First-principles data

Li2Pd2H in #123 by GGA-PBEsol => D_calc 6.69 g/cc, energy above the convex hull of competing phases 14 meV/atom, DOS at E_F 0.29 per eV per atom
Sr2ZnO3 in #15 by r²SCAN => D_calc 5.29 g/cc, energy above the convex hull of competing phases 10 meV/atom, cohesive energy 4.78 eV atom⁻¹
Cu16NiFe7Sn8Se32 in #8 by r²SCAN => D_calc 5.60 g/cc, energy above the convex hull of competing phases 28 meV/atom, cohesive energy 3.58 eV atom⁻¹
Ca3IrO6 in R-3 by r²SCAN => D_calc 4.91 g/cc, energy above the convex hull of competing phases -48 meV/atom, cohesive energy 5.41 eV atom⁻¹
ordered Sn0.2Si0.8Te0.8Se0.2 in #160 by vdW-DF-cx => D_calc 5.47 g/cc, energy above the convex hull of competing phases 181 meV/atom
CaZn3O4 in #221 by r²SCAN => D_calc 5.79 g/cc, energy above the convex hull of competing phases 174 meV/atom, cohesive energy 4.09 eV atom⁻¹
rutile titanium dioxide by r²SCAN+rVV10 => D_calc 4.28 g/cc, energy above the convex hull of competing phases 9 meV/atom, cohesive energy 6.91 eV atom⁻¹ [expt.: density = 4.24 g/cm³ (rutile, specific gravity of mineral), cohesive energy = 6.63 eV per atom (rutile)]
Li3Al2 in #166 by r²SCAN => D_calc 1.54 g/cc, energy above the convex hull of competing phases -8 meV/atom, cohesive energy 2.58 eV atom⁻¹, DOS at E_F 0.19 per eV per atom
tetragonal Nb5Ge3 by r²SCAN+rVV10 => D_calc 8.49 g/cc, energy above the convex hull of competing phases -40 meV/atom, cohesive energy 6.33 eV atom⁻¹, DOS at E_F 0.41 per eV per atom [expt.: density = 8.55 g/cm³ (W5Si3 type, X-ray density)]
Ba6Ca7 in R-3m by r²SCAN => D_calc 2.53 g/cc, cohesive energy 2.07 eV atom⁻¹
hcp nickel in #194 by r²SCAN => D_calc 9.24 g/cc, energy above the convex hull of competing phases 47 meV/atom, cohesive energy 4.61 eV atom⁻¹, DOS at E_F 1.53 per eV per atom [expt.: Ni (Fm-3m): cohesive energy = 4.44 eV per atom (0 K); Ni (cubic, Fm-3m): density = 8.9 g/cm³ (293 K)]
Co6Pd5 in P-1, no spin by r²SCAN => D_calc 10.84 g/cc, cohesive energy 3.95 eV atom⁻¹, DOS at E_F 2.543 per eV per atom
ScCu2Zn9 in #141 by r²SCAN => D_calc 7.34 g/cc, energy above the convex hull of competing phases 3 meV/atom, cohesive energy 2.29 eV atom⁻¹, DOS at E_F 0.24 per eV per atom
monticellite (CaMgSiO4) in Pnma by r²SCAN+rVV10 => D_calc 3.09 g/cc, energy above the convex hull of competing phases -12 meV/atom, cohesive energy 6.15 eV atom⁻¹ [expt.: density = 3.03 g/cm³ (olivine)]
Hf8C3N4 in #12 by r²SCAN => D_calc 13.20 g/cc, energy above the convex hull of competing phases 25 meV/atom, cohesive energy 7.70 eV atom⁻¹, DOS at E_F 0.18 per eV per atom
K3InP2 in Ibam by r²SCAN => D_calc 2.58 g/cc, energy above the convex hull of competing phases -23 meV/atom, cohesive energy 2.49 eV atom⁻¹ [expt.: density = 2.58 g/cm³ (orthorhombic, X-ray density)]
Ca2Zn5Ge in #11 by r²SCAN+rVV10 => D_calc 5.42 g/cc, energy above the convex hull of competing phases 61 meV/atom, cohesive energy 2.46 eV atom⁻¹, DOS at E_F 0.28 per eV per atom
Cu2ZnSiTeSe3 in #8 by r²SCAN => D_calc 5.42 g/cc, energy above the convex hull of competing phases 30 meV/atom, cohesive energy 3.38 eV atom⁻¹
Hf20V20C29O in C2/m, no spin by r²SCAN => D_calc 9.75 g/cc, cohesive energy 7.23 eV atom⁻¹, DOS at E_F 0.441 per eV per atom
LiPdAl2 in Fm-3m by r²SCAN => D_calc 4.99 g/cc, energy above the convex hull of competing phases -24 meV/atom, cohesive energy 3.87 eV atom⁻¹, DOS at E_F 0.22 per eV per atom
CsSc(SeO3)2 in #186 by r²SCAN+rVV10 => D_calc 4.24 g/cc, energy above the convex hull of competing phases 12 meV/atom, cohesive energy 4.68 eV atom⁻¹
TiV2B4 in #71 by r²SCAN => D_calc 5.22 g/cc, energy above the convex hull of competing phases 22 meV/atom, cohesive energy 6.52 eV atom⁻¹, DOS at E_F 0.17 per eV per atom
orthorhombic lanthanum indate by r²SCAN+rVV10 => D_calc 7.18 g/cc, energy above the convex hull of competing phases -38 meV/atom, cohesive energy 5.93 eV atom⁻¹
LiTcSn4 in I4/mcm by r²SCAN+rVV10 => D_calc 7.67 g/cc, energy above the convex hull of competing phases -4 meV/atom, cohesive energy 3.83 eV atom⁻¹, DOS at E_F 0.54 per eV per atom